We ran r2SCAN+U on TlNp2Br8 [P-1] and found that its N_6s(EF) of Tl in states/(eV·Tl atom) is 0.004, its N_6p(EF) of Tl in states/(eV·Tl atom) is 0.004, its N_6d(EF) of Np in states/(eV·Np atom) is 0.020, its N_5f(EF) of Np in states/(eV·Np atom) is 1.40 and its N_4p(EF) of Br in states/(eV·Br atom) is 0.071.

When Sn3Rh4La2Sb [P-4m2, No. 115] is calculated with r2SCAN, the N_5p(EF) of Sb in states/(eV·Sb atom) is 0.20.